Calculated properties

Formula & Functional & Remark & Result \\
\hline
amorphous Ti52Si30La18 oxide & DFT-r2SCAN & a learned potential made the glass & static dielectric constant 18.097 \\
amorphous Ge₃₈S₆₂ & r2SCAN with HSE06's shift & a learned potential made the glass; this method failed a lab check: Tauc gap, between like materials & theoretical Tauc gap 2.156 eV \\
amorphous 77SnO₂-23GeO₂ (mol%) & r2SCAN+rVV10 & a learned potential made the glass; this method failed its lab check; its conductivities tend to be low & Allen-Feldman thermal conductivity (100 K) 0.410 W/(m K); Allen-Feldman thermal conductivity (150 K) 0.546 W/(m K); Allen-Feldman thermal conductivity (200 K) 0.639 W/(m K); Allen-Feldman thermal conductivity (250 K) 0.705 W/(m K); Allen-Feldman thermal conductivity (400 K) 0.810 W/(m K); Allen-Feldman thermal conductivity (500 K) 0.842 W/(m K) \\
amorphous 62.2SnO₂–34.2ZnO–3.6Al₂O₃ (mol%) & r2SCAN+rVV10 & a learned potential made the glass; this method failed its lab check; its conductivities tend to be low & Allen-Feldman thermal conductivity (600 K) 0.943 W/(m K) \\
amorphous 57.3Al₂O₃–29.1HfO₂–13.7La₂O₃ (mol%) & r2SCAN+rVV10 & a learned potential made the glass; this method failed its lab check; its conductivities tend to be low & Allen-Feldman thermal conductivity (100 K) 0.398 W/(m K); Allen-Feldman thermal conductivity (150 K) 0.590 W/(m K); Allen-Feldman thermal conductivity (200 K) 0.737 W/(m K); Allen-Feldman thermal conductivity (250 K) 0.846 W/(m K); Allen-Feldman thermal conductivity (400 K) 1.03 W/(m K); Allen-Feldman thermal conductivity (500 K) 1.09 W/(m K) \\
amorphous As₃₀Ge₂₀Sb₂₀Te₃₀ & r2SCAN+rVV10 & a learned potential made the glass; this method failed its lab check; its conductivities tend to be low & Allen-Feldman thermal conductivity at 300 K 0.146 W/(m K); thermal diffusivity at 300 K 0.112 mm²/s \\
Co₆₀Si₂₀Zr₁₂Mo₈ glass & DFT-r2SCAN & a learned potential made the glass & harmonic heat capacity (100 K) 0.220 J/(g K); harmonic heat capacity (150 K) 0.298 J/(g K); harmonic heat capacity (200 K) 0.341 J/(g K); harmonic heat capacity (250 K) 0.365 J/(g K); harmonic heat capacity (300 K) 0.380 J/(g K); harmonic heat capacity (400 K) 0.396 J/(g K) \\
amorphous Si₃₁Ge₂₀Te₄₉ & r2SCAN+rVV10 & a learned potential made the glass & electronic dielectric constant 12.2; static dielectric constant 18.9 \\